DFT results

| Compound | Space group | System | Method | Remark | Result |
|---|---|---|---|---|---|
| MnPTe<sub>3</sub> | - | two-dimensional structure | r2SCAN | - | calculated E<sub>g</sub> 0.0 eV |
| NaMgNdHg | F-43m | - | SevenNet-l3i5 (machine-learned potential) | not the ground state | formation energy from the elements -0.1 eV atom⁻¹ |
| Cd6S5Se | Cm | - | MACE-MPA-0 (machine-learned potential) | - | average volume per atom 27 Å^3/atom |
| BaAg<sub>2</sub>O<sub>2</sub> | #164 | - | SevenNet-0 (machine-learned potential) | doubtful: it relaxed to a cell whose proportions differ from the given one's by over 8% | elastic constant C<sub>44</sub> 13.37 GPa |